Calculated properties

ThGeO4 [I41/amd], -2% uniaxial strain along [100] by DFT (r2SCAN) -> cell length c 6.601 Å, crystal density 7.174 g/cm^3, average nearest-neighbour interatomic distance 1.846 Å, shortest center-to-vertex distance in the O coordination polyhedron 1.753 Å, maximum distance from O to its first-shell neighbors 1.754 Å, average lateral strain 0.423 % [measured: unstrained ThGeO4 (zircon (β), I41/amd): density 7.16 g/cm³ (X-ray density); unstrained ThGeO4 (zircon, I41/amd): a = 7.238, c = 6.52 Å]
WNbSe₂Te₂ [P-6m2, #187], uniaxially strained by -0.5% along [11-20] by rev-vdW-DF2 -> cell length c 13.33 Å, crystal density 8.161 g/cm^3, average nearest-neighbour interatomic distance 2.671 Å, shortest center-to-vertex distance in the Te coordination polyhedron 2.729 Å, maximum distance from Te to its first-shell neighbors 2.732 Å, average lateral strain 0.115 %
ZnHgMg₂O₄ [P4/mmm, #123], +0.5% (100) biaxial strain by DFT (r2SCAN) -> cell length c 4.488 Å, crystal density 6.991 g/cm^3, average nearest-neighbour interatomic distance 2.225 Å, shortest center-to-vertex distance in the Mg coordination polyhedron 2.225 Å, maximum distance from Mg to its first-shell neighbors 2.252 Å, ε⊥ (normal to the (100) plane) -0.695 %
tetragonal AuCsI₃ [I4/mmm, #139], -2.4% (100) biaxial strain by DFT (PBE) -> cell length c 12.21 Å, crystal density 5.417 g/cm^3, average nearest-neighbour interatomic distance 2.966 Å, shortest center-to-vertex distance in the I coordination polyhedron 2.612 Å, maximum distance from I to its first-shell neighbors 2.703 Å, ε⊥ (normal to the (100) plane) 1.992 % [measured: unstrained AuCsI3 (tetragonal distorted perovskite, I4/mmm): a = 8.284, c = 12.092 Å (powder X-ray diffraction)]
Pb2ZrNbO6 [P4/mmm], +1.2% uniaxial strain along [100] by DFT (PBEsol) -> cell length c 4.090 Å, crystal density 8.404 g/cm^3, average nearest-neighbour interatomic distance 2.186 Å, shortest center-to-vertex distance in the Pb coordination polyhedron 2.865 Å, maximum distance from Pb to its first-shell neighbors 2.927 Å, average lateral strain -0.522 %
Zr₂S₃Se [P3m1, #156] by PBE+D3(BJ) (remark: doubtful) -> cell length c 12.09 Å
CoAl3 [P4/mmm], -1.2% uniaxial strain along [100] by DFT (PBE) -> cell length c 7.508 Å, crystal density 4.116 g/cm^3, average nearest-neighbour interatomic distance 2.535 Å, shortest center-to-vertex distance in the Co coordination polyhedron 2.472 Å, maximum distance from Co to its first-shell neighbors 2.762 Å, average lateral strain 0.333 %
TiHfCN [R3m], +0.5% uniaxial strain along [11-20] by DFT (PBE) -> cell length c 15.37 Å, crystal density 9.451 g/cm^3, average nearest-neighbour interatomic distance 2.205 Å, shortest center-to-vertex distance in the Hf coordination polyhedron 2.254 Å, maximum distance from Hf to its first-shell neighbors 2.264 Å, average lateral strain -0.105 %